Calculated properties

## MgGa2SnN4 (space group Pmm2)
SCAN results
remark: doubtful
hole effective mass (harmonic mean over directions): 1.225 m₀